* calcium nitride in P3̄m1: r²SCAN density 2.87 g cm⁻³, energy above the lowest-energy combination of other phases 87 meV per atom, E_coh per atom 4.03 eV atom⁻¹; vs observed: Ca3N2 (cubic, Ia-3): density 2.67 g/cm³ (298 K)
* La₃GaHf₅Se₃S₁₀ in C2/m: r²SCAN formation energy per atom -1.9 eV atom⁻¹
* sodium antimonite in C2/c: r²SCAN average volume per atom 18 Å³ per atom
* ScAg₃Hg₂(311) slab in P2₁/m: r²SCAN surface energy 0.9 J/m^2
* Ba2LuSi2O6F3 in P4/mmm: r2SCAN+U, at the ground state's structure estimated EC − E_5d(Ce³⁺) 0.06 eV
* Hf₃ZrC₃N in R3m: r²SCAN formation energy per atom -1.3 eV atom⁻¹
* Ti5Pt2B8 in P-3m1: r²SCAN formation energy per atom -1.0 eV atom⁻¹
* MgHf₂TiN₄ in P4/mmm: r²SCAN compression modulus 259 GPa
* CdIn₂Se₃S in R3̄m: HSE calculated minimum direct band gap 1.35 eV, calculated band gap in the presence of spin-orbit coupling 1.23 eV
* Ni₂V₈O₁₅ in C2/c: r²SCAN magnetic moment 0.4 μB/atom
* Ga3AlN4 in Pmn21: the study of doping limits (r2SCAN, against HSE06's band edges) p-type doping limit above the VBM 0.27 eV, CBM energy minus n-type Fermi-level pinning energy -0.82 eV
* ZnBeTe₂(112̄0) slab in R3m, slab: large: the study of adsorption in HSE06+D4 (starting from r2SCAN's structures) NH₃ adsorption energy (HSE06+D4) -1.70 eV